First-principles data

At the PBE+D3 level, PbGeAs₂ [R3m] shows a density of electronic states g(E) within roughly 0.2 eV on either side of the Fermi level of 0.164 states/eV per atom and an average Fermi velocity of 3.575 10⁵ m/s.

According to revPBE, barium iron tantalate [P4/mmm] (remark: not the ground state) has a density of electronic states g(E) within roughly 0.2 eV on either side of the Fermi level of 0.229 states/eV per atom, a DOS spin polarization near EF of -59.02 % and a maximum local spin moment of 3.552 μ_B.